Calculated properties

Crystal	Symmetry	Functional	Result
AuSbTeO6	P-31c, #163	r²SCAN	interband onset 0.42 eV; sunlight absorbed by an opaque piece 86 %; daylight through a 10 nm film 80 %; width of hyperbolic range 0.00 eV; mean interband ε2 from 800 to 2500 nm 2.3
Zr5Ni	Cm, #8	r²SCAN	electrons per atom (filled shells, Zr 4d) 3.1; band centre from the Fermi level (filled shells, Zr 4d) -1.52 eV; electrons per atom (filled shells, Ni 3d) 8.8; band centre from the Fermi level (filled shells, Ni 3d) -2.41 eV